DFT results

DFT (r2SCAN) run on diffusion of the pair of substitutional P and a vacancy on Al sites in bulk CsCl-type RhAl (remark: not checked against measurements) finished: migration energy = 2.43 eV
DFT (r2SCAN) run on Ru₂Al₃ (I4/mmm), vacancy-mediated Sc diffusion, replacing aluminum, with an aluminum-site vacancy as its partner (remark: not checked against measurements; an upper bound; activation energies built on it missed their lab check) finished: Em in the (001) plane = 1.34 eV, upper limit on the migration energy for diffusion in all three dimensions = 3.76 eV, energy of the highest solute–vacancy exchange transition state above the lowest-energy solute–vacancy pair = 0.69 eV
DFT (r2SCAN) run on diffusion of the pair of substitutional Sn and a vacancy on Ni sites along the (011) twin boundary in MnP-type NiSi (remark: not checked against measurements; the defect's lowest form includes an antisite, and might come apart; a path might leave an antisite behind) finished: activation energy for migration along [100] = 1.83 eV, activation energy for migration along [011̄] = 2.49 eV, migration barrier along the easiest direction, referenced to bulk = -0.65 eV, migration barrier in the easiest direction minus the bulk's, plus the segregation energy = -1.46 eV
optB86b-vdW on r²SCAN geometries run on ScAl (Pm3̄m), vacancy-mediated La diffusion, begun from La on an Al site and an Al vacancy, lowest pair configuration with La relocated to an Sc site (remark: not checked against measurements; the whole cell distorts, so it may depend on the cell's size; an upper bound; activation energies built on it missed their lab check) finished: 3D migration barrier = 2.90 eV, energy of the highest solute–vacancy exchange transition state above the lowest-energy solute–vacancy pair = 1.78 eV
RPBE run on diffusion of the pair of substitutional P and a vacancy on Si sites in bulk C11b MoSi2 (remark: not checked against measurements) finished: migration energy = 0.77 eV
PBEsol on r²SCAN geometries run on TaN (P6̄2m), vacancy-mediated Pt diffusion, replacing tantalum, with a tantalum-site vacancy as its partner (remark: not checked against measurements; activation energies built on it missed their lab check) finished: Em along [001] = 3.66 eV, upper limit on the migration energy for diffusion in all three dimensions = 5.36 eV, energy of the highest solute–vacancy exchange transition state above the lowest-energy solute–vacancy pair = 3.66 eV
PBEsol on r²SCAN geometries run on NbSi₂ (P6₂22), Mg diffusing interstitially (remark: not checked against measurements) finished: Em along [001] = 0.93 eV, 3D migration barrier = 1.12 eV, highest saddle-point energy along the Mg diffusion path relative to bulk Mg = 5.57 eV
RPBE run on diffusion of the pair of substitutional Mg and a vacancy on Al sites in bulk Al3Sc (remark: the same calculation in r2SCAN missed its lab check) finished: migration energy = 0.95 eV
PBEsol on r²SCAN geometries run on IrO2 (P42/mnm), Mo migration by the vacancy mechanism, on Ir's site, paired with a vacancy of Ir (remark: not checked against measurements; a lower path may be missing; activation energies built on it missed their lab check) finished: 3D migration barrier = 5.40 eV, energy of the highest solute–vacancy exchange transition state above the lowest-energy solute–vacancy pair = 4.86 eV
RPBE on r²SCAN geometries run on V₂AlC (P6₃/mmc), vacancy-mediated Ag diffusion, replacing aluminum, with an aluminum-site vacancy as its partner (remark: not checked against measurements; activation energies built on it missed their lab check) finished: Em in the (001) plane = 0.72 eV, energy of the highest solute–vacancy exchange transition state above the lowest-energy solute–vacancy pair = 0.66 eV
RPBE on r²SCAN geometries run on IrSi (Pnma), Sn migration by the interstitial mechanism, axes b < a < c (remark: not checked against measurements) finished: Em along [010] = 2.12 eV, 3D migration barrier = 2.34 eV, highest saddle-point energy along the Sn diffusion path relative to bulk Sn = 4.86 eV
RPBE on r²SCAN geometries run on RhSi (Pnma), vacancy-mediated Ag diffusion, Si-substitutional, in a pair with V_Si, axes chosen so that c > a > b (remark: not checked against measurements; activation energies built on it missed their lab check) finished: Em along [010] = 0.86 eV, upper limit on the migration energy for diffusion in all three dimensions = 1.90 eV, energy of the highest solute–vacancy exchange transition state above the lowest-energy solute–vacancy pair = 0.20 eV
optB86b-vdW on r²SCAN geometries run on Ni2Al3 (P-3m1), Ta migration by the vacancy mechanism, on Ni's site, paired with a vacancy of Ni (remark: not checked against measurements; an upper bound; activation energies built on it missed their lab check) finished: Em in the (001) plane = 2.19 eV, energy of the highest solute–vacancy exchange transition state above the lowest-energy solute–vacancy pair = 2.09 eV
optB86b-vdW on r²SCAN geometries run on NbC (Fm-3m), V migration by the interstitial mechanism (remark: not checked against measurements) finished: 3D migration barrier = 0.98 eV, highest saddle-point energy along the V diffusion path relative to bulk V = 7.30 eV
DFT-PBEsol run on migration of interstitial B along the Σ3 (111) symmetric tilt grain boundary about [11̄0] in CsCl-structured NiAl (remark: not checked against measurements) finished: activation energy for migration along [11̄0] = 0.43 eV, activation energy for migration along [112̄] = 0.43 eV, migration barrier along the easiest direction, referenced to bulk = 0.28 eV, migration barrier in the easiest direction minus the bulk's, plus the segregation energy = -1.15 eV
DFT (r2SCAN) run on W (Pm3̄n), vacancy-mediated Re diffusion, replacing tungsten, with a tungsten-site vacancy as its partner (remark: not checked against measurements) finished: Em along [100] = 3.25 eV, upper limit on the migration energy for diffusion in all three dimensions = 3.47 eV, energy of the highest solute–vacancy exchange transition state above the lowest-energy solute–vacancy pair = 3.25 eV, vacancy–solute binding energy, positive for attraction = 0.10 eV
PBEsol on r²SCAN geometries run on Ta₂N (P3̄1m), vacancy-mediated Sc diffusion, replacing tantalum, with a tantalum-site vacancy as its partner (remark: not checked against measurements; activation energies built on it missed their lab check) finished: Em in the (001) plane = 3.76 eV, upper limit on the migration energy for diffusion in all three dimensions = 4.39 eV, energy of the highest solute–vacancy exchange transition state above the lowest-energy solute–vacancy pair = 2.65 eV
HSE06 on r²SCAN geometries run on MoP (P-6m2), Ni migration by the interstitial mechanism (remark: not checked against measurements; a hybrid on so coarse a k-mesh is unreliable in a metal) finished: Em along [001] = 2.19 eV
optB86b-vdW on r²SCAN geometries run on Mo3Si (Pm-3n), Au migration by the interstitial mechanism (remark: not checked against measurements) finished: 3D migration barrier = 1.44 eV, highest saddle-point energy along the Au diffusion path relative to bulk Au = 8.43 eV
DFT (r2SCAN) run on RuSi (Pm3̄m), vacancy-mediated Pt diffusion, replacing silicon, with a silicon-site vacancy as its partner (remark: not checked against measurements; an upper bound; activation energies built on it missed their lab check) finished: 3D migration barrier = 2.58 eV, energy of the highest solute–vacancy exchange transition state above the lowest-energy solute–vacancy pair = 1.63 eV
DFT-PBEsol run on diffusion of the O self-interstitial along the (-101) twin boundary in monoclinic HfO2, charge state -2 (remark: the same calculation in r2SCAN missed its lab check; no finite-size charge correction) finished: activation energy for migration along [1̄01̄] = 1.09 eV
DFT-PBEsol run on diffusion of the pair of substitutional S and a vacancy on Al sites along the coincidence interface of Al3Sc(111) with N-terminated wurtzite AlN(000-1), surface cell ratio 4:13, misorientation 13.9°, ε1 = 3.2% and ε2 = 3.2% in AlN (remark: the same calculation in r2SCAN missed its lab check; an idealized interface) finished: activation energy for migration along [101̄] = 2.09 eV, activation energy for migration along [1̄21̄] = 2.09 eV, migration barrier along the easiest direction, referenced to bulk = 0.74 eV, migration barrier in the easiest direction minus the bulk's, plus the segregation energy = -1.43 eV
PBEsol on r²SCAN geometries run on NbAl₃ (I4/mmm), vacancy-mediated Be diffusion, replacing aluminum, with an aluminum-site vacancy as its partner (remark: not checked against measurements; activation energies built on it missed their lab check) finished: Em in the (001) plane = 1.19 eV, upper limit on the migration energy for diffusion in all three dimensions = 1.19 eV, energy of the highest solute–vacancy exchange transition state above the lowest-energy solute–vacancy pair = 1.19 eV
RPBE on r²SCAN geometries run on TiN (Fm3̄m), vacancy-mediated In diffusion, replacing nitrogen, with a nitrogen-site vacancy as its partner (remark: not checked against measurements; an upper bound; activation energies built on it missed their lab check) finished: 3D migration barrier = 2.85 eV, energy of the highest solute–vacancy exchange transition state above the lowest-energy solute–vacancy pair = 1.42 eV